Computed values

At the HSE06 on r2SCAN geometries level, an In atom (neighbours O at 2.05, 2.14, 2.18, 2.18, 2.25 and 2.51 Å; nearest metal Ga at 2.93 Å; 5.22 Å from the defect) at an O vacancy holding one H (charge 0; as H on metal; the missing O was bonded to 3 Ga; nearest metals Ga at 1.9 Å, Ga at 1.9 Å, Ga at 2.0 Å, Ga at 3.3 Å and Ga at 3.3 Å) in a-InGaZnO (In:Ga:Zn = 1:3:2) (remark: not checked against measurements; a learned potential made the glass; it may ionize in a larger cell; this method's Ga and In couplings were 30 to 70% too small in two measured radicals; the isotropic part lacks core polarization; this form is never the stable one in HSE06) shows an A_iso(¹¹⁵In) of 270 MHz, a principal value of A(¹¹⁵In) with the smallest magnitude of 266 MHz, a ¹¹⁵In A-tensor principal value (middle by absolute value) of 267 MHz and a largest-magnitude eigenvalue of the In-115 hyperfine matrix of 278 MHz.
According to LAK on r2SCAN geometries, an In atom (neighbours O at 2.08, 2.09, 2.12, 2.16 and 2.18 Å; nearest metal Zn at 2.94 Å; 5.31 Å from the defect) at an O vacancy (charge +1; the missing O was bonded to 3 In and 1 Zn; nearest metals In at 1.9 Å, Zn at 2.2 Å, In at 2.5 Å, In at 2.8 Å and In at 2.9 Å) in low-density amorphous InGaZnO4 (5.53 g/cm³) (remark: not checked against measurements; a learned potential made the glass; the isotropic part lacks core polarization; this form is never the stable one in HSE06) has an A_iso(¹¹⁵In) of 132 MHz, a principal value of A(¹¹⁵In) with the smallest magnitude of 128 MHz, a ¹¹⁵In A-tensor principal value (middle by absolute value) of 128 MHz and a largest-magnitude eigenvalue of the In-115 hyperfine matrix of 139 MHz.